Calculated properties

Calculations on AlGa2B2P5 [Imm2, #44] with LDA yield an energy of mixing from Al3B2P5 and Ga3B2P5 in the Imm2 structure of -2.882 meV/atom.